With DFT-r2SCAN, we obtain for 12.1 F atoms per nm² between two CsCl-type NiAl(110) crystals (bottom-to-top order, close-packed directions parallel) (remark: an idealized interface; a lower structure may exist) a net Bader charge per area of the F of -11.6 e/nm².

Calculations on the C54 TiSi2(001) / 7.7 F atoms per nm² / bcc Mo(110) junction (lowermost crystal listed first, lattice-matched at 4:11 surface cells with up to 2% strain, close-packed rows rotated in plane by 13° from the preceding crystal's, axes a, b, c in order of increasing length) with DFT-r2SCAN (remark: an idealized interface; a lower structure may exist) yield a net Bader charge per area of the F of -6.3 e/nm².

Calculations on the F-decorated interface (8.2 F/nm²) between two Si-terminated fluorite CoSi2(111) crystals (layers listed bottom to top, parallel close-packed rows, the two electrodes aligned) with DFT-r2SCAN (remark: an idealized interface; a lower structure may exist) yield a net Bader charge per area of the F of -7.7 e/nm².

Calculations on the fcc Ir(111)/F/fcc Ir(111) junction with 6.9 F atoms per nm² (layers listed bottom to top, parallel close-packed rows, the two electrodes aligned) with DFT-r2SCAN (remark: an idealized interface; a lower structure may exist) yield a net Bader charge per area of the F of -4.3 e/nm².